Computed values

## AuAl (P4/mmm), on the lattice of AuIn
r²SCAN results
density of states within about 0.2 eV of the Fermi level: 0.313 states/eV per atom
mean Fermi velocity: 11.76 10⁵ m/s

## MoReS4 (Cm)
LDA results
density of states within about 0.2 eV of the Fermi level: 0.456 states/eV per atom

## Ni2Cu3Al3 (C2/m), on the lattice of Ag2Cu3Al3
PBEsol results
density of states within about 0.2 eV of the Fermi level: 0.449 states/eV per atom

## Pd3Bi2AlBr2 (I-4m2)
PBE+D3(BJ) results
density of states within about 0.2 eV of the Fermi level: 0.320 states/eV per atom